Simulation summary

1. single Fe adatom on the Ni(100) surface: transition-state theory on RPBE (remark: the same calculation in r2SCAN+rVV10 missed its lab check on barriers; the prefactor is assumed, and may be tenfold off) per-path rate constant for adatom exchange with a surface atom at 25 °C 3.9e-06 s⁻¹, per-path rate constant for adatom exchange with a surface atom at 100 °C 0.016 s⁻¹, per-path rate constant for adatom exchange with a surface atom at 250 °C 210 s⁻¹, per-path rate constant for adatom exchange with a surface atom at 400 °C 40000 s⁻¹
2. single cobalt adatom on Cu(100) whose surface layer is a quarter Ir: transition-state theory on PBEsol with r2SCAN+rVV10's prefactor (remark: not checked against measurements; the adatom is partly embedded, or the surface buckles under it; probably depends on the cell's size; the added element's arrangement is assumed; the prefactor is assumed, and may be tenfold off) per-path rate constant for adatom exchange with a surface atom at 25 °C 30000 s⁻¹, per-path rate constant for adatom exchange with a surface atom at 100 °C 1.3e+06 s⁻¹, per-path rate constant for adatom exchange with a surface atom at 250 °C 9.5e+07 s⁻¹, per-path rate constant for adatom exchange with a surface atom at 400 °C 1e+09 s⁻¹
3. single Au adatom on the Ag(100) surface: transition-state theory on RPBE with r2SCAN+rVV10's prefactor (remark: the same calculation in r2SCAN+rVV10 missed its lab check on barriers; the prefactor is assumed, and may be tenfold off) per-path rate constant for adatom exchange with a surface atom at 25 °C 39000 s⁻¹, per-path rate constant for adatom exchange with a surface atom at 100 °C 1.4e+06 s⁻¹, per-path rate constant for adatom exchange with a surface atom at 250 °C 8.2e+07 s⁻¹, per-path rate constant for adatom exchange with a surface atom at 400 °C 7.8e+08 s⁻¹
4. a single Mn adatom on Ir(110): transition-state theory on PBEsol (remark: the same calculation in r2SCAN+rVV10 missed its lab check on barriers; the prefactor is assumed, and may be tenfold off) per-path rate constant for adatom exchange with a surface atom at 25 °C 8e-08 s⁻¹, per-path rate constant for adatom exchange with a surface atom at 100 °C 0.00067 s⁻¹, per-path rate constant for adatom exchange with a surface atom at 250 °C 20 s⁻¹, per-path rate constant for adatom exchange with a surface atom at 400 °C 6000 s⁻¹
5. single Rh adatom on the Pt(100) surface: transition-state theory on RPBE with r2SCAN+rVV10's prefactor (remark: the same calculation in r2SCAN+rVV10 missed its lab check on barriers; functionals disagree on its spin; the prefactor is assumed, and may be tenfold off) per-path rate constant for adatom exchange with a surface atom at 25 °C 940000 s⁻¹, per-path rate constant for adatom exchange with a surface atom at 100 °C 1.9e+07 s⁻¹, per-path rate constant for adatom exchange with a surface atom at 250 °C 6.1e+08 s⁻¹, per-path rate constant for adatom exchange with a surface atom at 400 °C 4.1e+09 s⁻¹
6. a single W adatom on two layers of pseudomorphic Pd on Ru(0001): transition-state theory on r2SCAN+rVV10 (remark: not checked against measurements; the added element's arrangement is assumed; the prefactor is assumed, and may be tenfold off) per-path rate constant for adatom exchange with a surface atom at 25 °C 250 s⁻¹, per-path rate constant for adatom exchange with a surface atom at 100 °C 38000 s⁻¹, per-path rate constant for adatom exchange with a surface atom at 250 °C 1.3e+07 s⁻¹, per-path rate constant for adatom exchange with a surface atom at 400 °C 3.5e+08 s⁻¹
7. single Zn adatom on the Mo(100) surface: transition-state theory on RPBE with PBEsol's prefactor (remark: the same calculation in r2SCAN+rVV10 missed its lab check on barriers; the prefactor is assumed, and may be tenfold off) per-path rate constant for adatom exchange with a surface atom at 25 °C 2.9e-09 s⁻¹, per-path rate constant for adatom exchange with a surface atom at 100 °C 5.4e-05 s⁻¹, per-path rate constant for adatom exchange with a surface atom at 250 °C 3.9 s⁻¹, per-path rate constant for adatom exchange with a surface atom at 400 °C 1900 s⁻¹
8. single Bi adatom on the Al(110) surface: transition-state theory on r2SCAN+rVV10 (remark: this method missed its lab check on barriers; the prefactor is assumed, and may be tenfold off) per-path rate constant for adatom exchange with a surface atom at 25 °C 0.53 s⁻¹, per-path rate constant for adatom exchange with a surface atom at 100 °C 160 s⁻¹, per-path rate constant for adatom exchange with a surface atom at 250 °C 100000 s⁻¹, per-path rate constant for adatom exchange with a surface atom at 400 °C 3.7e+06 s⁻¹
9. single Zr adatom on the Au(111) surface: transition-state theory on RPBE with r2SCAN+rVV10's prefactor (remark: the same calculation in r2SCAN+rVV10 missed its lab check on barriers; the adatom is metastable, as it's lower once it enters or rearranges the surface; the prefactor is assumed, and may be tenfold off) per-path rate constant for adatom exchange with a surface atom at 25 °C 1.9e+11 s⁻¹
10. single Os adatom on the Rh(110) surface: transition-state theory on r2SCAN+rVV10 with PBEsol's prefactor (remark: this method missed its lab check on barriers; functionals disagree on its spin; the slab's magnetism may be an artefact; the prefactor is assumed, and may be tenfold off) per-path rate constant for adatom exchange with a surface atom at 25 °C 1000 s⁻¹, per-path rate constant for adatom exchange with a surface atom at 100 °C 70000 s⁻¹, per-path rate constant for adatom exchange with a surface atom at 250 °C 8.9e+06 s⁻¹, per-path rate constant for adatom exchange with a surface atom at 400 °C 1.3e+08 s⁻¹